DFT results

LAK on r²SCAN geometries predicts that a Zn atom (neighbours O at 1.88, 1.92 and 1.93 Å; nearest metal In at 3.09 Å; 2.01 Å from the defect) at an O vacancy (charge +1; the missing O was bonded to 1 In, 1 Ga and 2 Zn; nearest metals Ga at 1.8 Å, Zn at 2.0 Å, In at 2.3 Å, Zn at 2.6 Å and Ga at 3.5 Å) in low-density non-crystalline InGaZnO4 (mass density 5.53 g/cm³) (remark: a learned potential made the glass; this form is never the stable one in HSE06) has a net s spin on the atom (in its PAW sphere) of 0.030 electrons, a net p spin on the atom (in its PAW sphere) of 0.034 electrons and a net d spin on the atom (in its PAW sphere) of 0.008 electrons.